compound; system; theory; remark; result
Si-Ge bond breaking by H2O in the water-solvated SiH(GeH3)(OH)-GeH3 cluster model of SiGe; extra explicit H2O: 3, medium: pure water, mechanism: direct with no adduct; r2SCAN-D4/SMD//B3LYP-D4; "this method missed its lab check; in ωB97M-V/SMD it lies below a neighboring minimum, so is no barrier from that side"; Gibbs energy of the second transition state relative to the separated reactants (H transfer, 25 °C) 47.0 kJ/mol
aqueous cleavage of the Si-Sb bond of SiH2(OH)-SbH2 (a cluster model of antimony-doped silicon) by HF; extra explicit waters: 3, etchant: 1 M, mechanism: associative; DLPNO-CCSD(T)/CBS//B3LYP-D4 plus ωB97M-V/SMD solvation; "this method missed its lab check; in ωB97M-V/SMD it lies below a neighboring minimum, so is no barrier from that side"; "Gibbs energy of the second transition state relative to the separated reactants (Si-Sb breaks, 25 °C) 45.9 kJ/mol; Gibbs energy of the third transition state relative to the separated reactants (H transfer, 25 °C) 32.9 kJ/mol"
aqueous cleavage of the Si-N bond of Si(NHSiH3)2F-NHSiH3 (a cluster model of silicon nitride) by HO2⁻ (keeping its O-O bond); extra explicit waters: 3, etchant: 1 M, mechanism: associative; ωB97M-V/SMD//B3LYP-D4; "this method missed its lab check; in ωB97M-V/SMD it lies below a neighboring minimum, so is no barrier from that side"; Gibbs energy of the second transition state relative to the separated reactants (H transfer, 25 °C) 18.6 kJ/mol
Ga-P bond breaking by H2O in the water-solvated GaCl2(H2O)-PH2 cluster model of GaP; hydrolyzed in pure water, 3 more waters included explicitly; ωB97M-V/C-PCM//B3LYP-D4; "this method missed its lab check; in ωB97M-V/SMD it lies below a neighboring minimum, so is no barrier from that side; includes the metal's uptake of water; the metal may hold too few waters"; Gibbs energy of the second transition state relative to the separated reactants (Ga-P breaks, 25 °C) 3.0 kJ/mol
cleavage of the Si–N bond in the silicon nitride model cluster Si(NH2)3-NH2 by aqueous OH⁻ in the presence of N(CH3)4⁺; associative mechanism, 3 additional explicit waters, preformed etchant complex at 1 mol/L; ωB97M-V/C-PCM//B3LYP-D4; "this method missed its lab check; in ωB97M-V/SMD it lies below a neighboring minimum, so is no barrier from that side"; Gibbs energy of the second transition state relative to the separated reactants (H transfer, 25 °C) 46.9 kJ/mol
reaction in water in which HF, acting with HCl, cleaves the Si–O bond of a Si(OSiH3)3-OH cluster used to model SiO2; associative mechanism, 3 additional explicit waters, preformed etchant complex at 1 mol/L; r2SCAN-D4/SMD//B3LYP-D4; "this method missed its lab check; in ωB97M-V/SMD it lies below a neighboring minimum, so is no barrier from that side"; "Gibbs energy of the second transition state relative to the separated reactants (H transfer, 25 °C) 40.1 kJ/mol; Gibbs energy of the third transition state relative to the separated reactants (H transfer, 25 °C) 37.5 kJ/mol; Gibbs energy of the fourth transition state relative to the separated reactants (H transfer, 25 °C) 36.8 kJ/mol"
Si–O scission (cluster: Si(CH3)3-OSiH3, model for: low-k OSG, etchant: aq. HF2⁻); extra explicit waters: 3, etchant: 1 M, mechanism: associative; r2SCAN-D4/SMD//B3LYP-D4; "this method missed its lab check; in ωB97M-V/SMD it lies below a neighboring minimum, so is no barrier from that side"; Gibbs energy of the second transition state relative to the separated reactants (Si-O breaks and H transfer, 25 °C) 76.9 kJ/mol
Si–Si backbond rupture by F⁻ in an aqueous medium at a Si(100) site modeled as SiHF-Si on an edge of a Si10 cage with H termination; extra explicit waters: 3, etchant: 1 M, mechanism: associative; LC-ωPBE-D3(BJ)/SMD//B3LYP-D4; "this method missed its lab check; no saddle was found, so a constrained structure stands in for it"; Gibbs energy of the second transition state relative to the separated reactants (Si-Si breaks, 25 °C) 72.6 kJ/mol